DFT results

With B3LYP-D4/C-PCM with no outer waters, we obtain for the water-solvated [NbO(C2O4)(OH)(H2O)2] complex (distorted octahedral, singlet, ligand bound by 2 carboxyl O; ligand, in any protonation state: oxalate) a length of the shortest bond between Nb and a carboxyl O of the ligand of 2.055 Å, a d_max(Nb–O_carboxyl) of 2.120 Å, a Nb–O bond length for the oxo ligand of 1.718 Å, a Nb–O distance to the hydroxido ligand of 1.918 Å, a length of the shortest Nb–OH₂ bond of 2.162 Å and a maximum Nb–O(water) bond length of 2.356 Å.